{"formula": "La2GaTe", "sg": "P4/mmm", "xc": "PET-OMat-S (machine-learned potential)", "compression modulus [GPa]": 47}